Computed values

PBEsol run on Al₂Ni in I4/mmm, -1% biaxial strain in the (001) plane (remark: without LO-TO splitting) finished: top optical phonon = 448 cm⁻¹
LDA run on GeS, 2D sheet, +2.4% uniaxial strain in its plane, at right angles to a shortest lattice vector, other dimensions held (remark: without LO-TO splitting) finished: top optical phonon = 336 cm⁻¹
PBE run on Ge₂HfO₈Zr in Pmmm (remark: without LO-TO splitting) finished: top optical phonon = 839 cm⁻¹
PET-MAD-S 1.6 (machine-learned potential) run on H₂NbSc in Pmmm, +1.2% biaxial strain in the (100) plane (remark: without LO-TO splitting) finished: top optical phonon = 1486 cm⁻¹
PBEsol run on Sr2CaO3 in P-3m1, +2.4% biaxial strain in the (0001) plane (remark: without LO-TO splitting) finished: top optical phonon = 445 cm⁻¹
PET-OMat-S (machine-learned potential) run on AgNbP₂ in R3̄m (remark: without LO-TO splitting) finished: top optical phonon = 328 cm⁻¹
PET-OMAD-S (machine-learned potential) run on AlSb₂Tl in P4̄m2, +3% shear strain between [100] and [001] (remark: without LO-TO splitting) finished: top optical phonon = 293 cm⁻¹
PBE+D3(BJ) run on GaInSSe in R3m (remark: without LO-TO splitting) finished: top optical phonon = 298 cm⁻¹